Calculated properties

| formula | space group | system | theory | remark | result |
|---|---|---|---|---|---|
| rhombohedral SrZrF₆ | #148 | - | r²SCAN | - | calculated minimum direct band gap 7.868 eV |
| NbMoCr3C2 | Cm | -2% uniaxial strain along [001] | r²SCAN | - | V/N 10.7 Å³/atom |
| tetragonal SrCu₃O₄ | #123 | - | MS1 | doubtful | magnetization M 0.17 μB per atom |
| hexagonal HfScAl | #194 | - | MACE-MPA-0 (machine-learned potential) | - | ΔEf -0.24 eV per atom |
| rhombohedral GaAl₃BP₅ | #160 | +0.5% biaxial strain parallel to (10-10) | GW (G0W0 from PBEsol) | - | calculated band gap 1.75 eV |
| tetragonal La₂Ru₄GeSb₃ | #115 | with the lattice vectors of La₂Ni₄GeSb₃ | r²SCAN | doubtful | density of states within about 0.2 eV of the Fermi energy 0.610 states/eV per atom |
| orthorhombic HHgOF | #31 | with the lattice vectors of HCdOF | SCAN0 | - | calculated minimum direct band gap 2.601 eV |
| orthorhombic Au₃Ag₄ | #71 | - | EAM (force field) | - | isotropic shear modulus μ (Hill approximation) 34.33 GPa; modulus of elasticity (Hill average) 94.58 GPa; Poisson's ratio νH in the Hill approximation 0.378; isotropic aggregate VP 3.474 km s⁻¹; speed of sound (shear waves, polycrystal) 1.541 km s⁻¹; Debye temperature ΘD from the average sound velocity 202.2 K |
| Al3As2Sb | P31m | - | GGA-PBEsol | - | ΔEf -0.30 eV per atom |
| monoclinic MgCdTe₂ | #8 | - | r²SCAN | - | calculated minimum direct band gap 1.963 eV |
| hexagonal MnNiGe | #194 | ferromagnetic alignment | r²SCAN | doubtful | V/N 13.0 Å³/atom |
| WCo2Pt | I-4m2 | no spin | OFR2 | doubtful: it includes the strain energy of another functional's geometry | relative energy (reference: run with ferromagnetic initial moments) 67.15 meV per Co atom |
| Zn2Cd2S2SeTe | Fmm2 | - | PET-OMat-S (machine-learned potential) | - | energy relative to the C2 ordering 7.491 meV per atom |
| trigonal In₆NP₄As | #156 | - | GGA-PBEsol | - | ΔEf -0.07 eV per atom |
| tetragonal Sc₂MnCuC | #123 | - | PBEsol+DMFT | not the ground state | maximum dynamically screened moment of a d shell in the paramagnetic state 1.593 μ_B; maximum equal-time d-shell moment 2.378 μ_B; quasiparticle mass enhancement 2.494 |
| KRhSe2 | R-3m | -1% uniaxial strain along [0001] | GGA-PBEsol | - | harmonic average of the effective mass of holes over crystal directions 1.124 mₑ; total energy per atom referenced to zero strain 0.410 meV per atom; uniaxial normal stress (compression negative) -0.523 GPa |
| CO2 | Pnma | - | r²SCAN+D3(BJ) | - | calculated minimum direct band gap 7.349 eV |
| orthorhombic MnFe₅Ga₆ | #71 | - | HSE03 | not the ground state | magnetization M 1.32 μB per atom |
| monoclinic InAl₃N₂As₂ | #8 | - | r²SCAN | doubtful: the average over energy may be far from the value at the Fermi level itself, and can even change the other way | density of states within about 0.2 eV of the Fermi energy 0.043 states/eV per atom |
| GeGaF5 | C2/c | - | GGA-PBEsol | - | effective mass of electrons 0.79 mₑ |
| triclinic Au₂AlGaSSe₃ | #1 | - | rSCAN | doubtful: it includes the strain energy of another functional's geometry | ΔEf -0.57 eV per atom |
| orthorhombic AgAlS₂ | #33 | +3% axial strain along [001] at fixed cross-section | r²SCAN | - | effective mass of electrons 0.24 mₑ |
| tetragonal Ir₄Zn₅ | #139 | - | PET-OMat-S (machine-learned potential) | - | softest optical mode frequency at q = 0 (negative if unstable) -75.96 cm⁻¹ |
| monoclinic Y₂Pt₆Al | #12 | +0.75% biaxial strain parallel to (001) | GGA-PBEsol | - | density of states within about 0.2 eV of the Fermi energy 0.436 states/eV per atom; total energy per atom referenced to zero strain 1.765 meV per atom; ⟨σ∥⟩ (tension positive) 2.142 GPa |
| monoclinic Mg₃Sn₃Se₂Te₄ | #12 | - | revTPSS | doubtful: it includes the strain energy of another functional's geometry | ΔEf -0.68 eV per atom |
| triclinic MnC₁₈N₅H₁₆O₄ | #2 | +1.5% axial strain in the [001] direction | RS-DDH | - | magnetization M 0.09 μB per atom |
| orthorhombic NiAg₂Cu₅ | #47 | - | PET-OMat-S (machine-learned potential) | - | softest optical mode frequency at q = 0 (negative if unstable) 67.56 cm⁻¹ |
| tetragonal RbNa₂ReO₄ | #82 | - | DD-r²SCANH | - | calculated minimum direct band gap 4.680 eV |
| monoclinic NiTa₂Se₆ | #12 | under 1 GPa | rVV10 | - | V/N 22.0 Å³/atom |
| trigonal Sc₂GaF₉ | #164 | -1.2% axial strain in the [0001] direction | GGA-PBEsol | doubtful: two programs disagree under PBEsol | effective mass of electrons 4.05 mₑ |
| tetragonal MnPtNi₂ | #123 | - | GGA-PBEsol | - | magnetization M 1.14 μB per atom |
| tetragonal CaMnO₂ | #123 | - | GGA-PBEsol | not the ground state | V/N 11.6 Å³/atom |